{"compound": "reaction Ru(cymene)(chd)* → Ru(chd)* + cymene* on Ru(10-11)", "system": "chd: 1,3-cyclohexadiene, cymene: p-cymene", "method": "harmonic transition-state theory on RPBE//rev-vdW-DF2", "remark": "the program warned about an electronic state; the path may rise further; only an estimate, as no saddle converged", "log10 of the reaction probability per collision from the gas (300 °C)": -21.5}
{"compound": "surface reaction MoOF4_ads → MoOF3_ads + F_ads on Mo(110) with 10.7 × 10¹⁴ cm⁻² of preadsorbed CO", "system": "slab cell with a surface area of 1.12 nm²", "method": "harmonic transition-state theory on r²SCAN+rVV10//rev-vdW-DF2", "remark": "the same calculation in rev-vdW-DF2 missed its lab check on clean surfaces' barriers; any barrier to entering the layer is left out; may be too fast, as any rise to the separated fragments isn't counted", "log10 of the reaction probability per collision from the gas (300 °C, if the layer doesn't block it)": 0.0}